DFT results

Q: What does r2SCAN give for B1 ScN?
A: The electron effective mass is 0.25 m_e.

Task: estimate the HSE06 result for Rb3GaSe3 (C2/m).
Answer: theoretical direct gap Eg^dir 3.14 eV and theoretical band gap in the presence of spin-orbit coupling 3.04 eV

Task: estimate the r2SCAN result for trigonal Zr₄CP₂N (P3̄m1, No. 164).
Answer: bulk modulus B0 184 GPa

Q: What does HSE06 give for triclinic Y₃NbO₇ (P1̄, No. 2)?
A: The theoretical energy band gap is 4.46 eV.

Task: estimate the r2SCAN result for orthorhombic ordered CaAu₃Ge₀.₅Si₀.₅ (Pmmn, No. 59).
Answer: mean Bader atomic volume of calcium 14.7 Å^3, mean Bader atomic volume of gold 25.6 Å^3, mean Bader atomic volume of germanium 19.5 Å^3 and mean Bader atomic volume of silicon 12.8 Å^3

Q: What does r2SCAN+rVV10 shifted to the HSE06 gap give for orthorhombic AlTa₄Te₆Se₂ (Imm2, No. 44)?
A: The refractive index along the a axis at 589 nm is 3.36, the index of refraction for b-polarized light (589 nm) is 2.76 and the refractive index at 589 nm for light polarized along c is 3.47.

Q: What does r2SCAN give for tetragonal VIr₄Ga₃ (I4/mmm, No. 139)?
A: The unscreened Drude plasma frequency ħω_p is 2.86 eV, the smallest principal Drude plasma energy ħω_p is 2.59 eV, the lowest plasmon energy is 22.34 eV, the absorptance averaged over the solar spectrum in the opaque limit is 41 %, the VLT (10 nm film) is 14 % and the bandwidth of hyperbolic dispersion is 0.00 eV.

Q: What does r2SCAN give for CrMnIr4Ga2 (P4/mmm)?
A: The DOS(EF) (with SOC) is 0.38 per eV per atom.

Q: What does r2SCAN+rVV10 give for CaPuI6 (R-3)?
A: The μ_Pu is 4.36 μB and the μ_I is -0.07 μB.

Q: What does r2SCAN give for filled skutterudite EuPt₄Ge₁₂?
A: The net magnetization is 0.00 μB/atom.

Task: estimate the r2SCAN result for tetragonal ordered CaZn₂In₁.₅Ga₀.₅ (P4̄m2, No. 115).
Answer: absorptive part of the interband relative permittivity at 3 eV 18 and absorptive part of the interband relative permittivity at 5 eV 4.4

Q: What does r2SCAN give for tetragonal WFe₁₄Al (P4/mmm, No. 123)?
A: The 5d-projected electron count per W site in the occupied bands is 5.1, the occupied W 5d band center relative to the Fermi level is -3.35 eV, the 3d-projected electron count per Fe site in the occupied bands is 6.8, the occupied Fe 3d band center relative to the Fermi level is -2.46 eV, the 3p-projected electron count per Al site in the occupied bands is 2.8 and the occupied Al 3p band center relative to the Fermi level is -3.66 eV.

Task: estimate the HSE06 result for monoclinic Ag₂Be₂F₇ (C2/m, No. 12).
Answer: size of the largest magnetic moment inside any silver atomic sphere 0.34 μB

Task: estimate the r2SCAN+U result for monoclinic CaFeSiO₄·H₂O (Cc, No. 9).
Answer: ΔE_hull 3 meV per atom and crystallographic density Dx 3.14 g/cc

Q: What does r2SCAN give for tetragonal CaNbRh₂ (P4/mmm, No. 123)?
A: The Ca 3d contribution to N(EF) in states per eV per Ca atom is 0.41, the Nb 4d contribution to N(EF) in states per eV per Nb atom is 1.20 and the Rh 4d contribution to N(EF) in states per eV per Rh atom is 0.57.

Task: estimate the r2SCAN+rVV10 result for monoclinic InSb₃Se₆ (P2₁/m, No. 11).
Answer: bulk modulus B0 27 GPa